DFT results

compound & space group & functional & directional harmonic mean hole mass ⟨1/m$_{h}$*⟩⁻¹ [m₀] \\
\hline
AlInAs$_{2}$ & Pmn2$_{1}$ & DFT (PBE) & 0.084 \\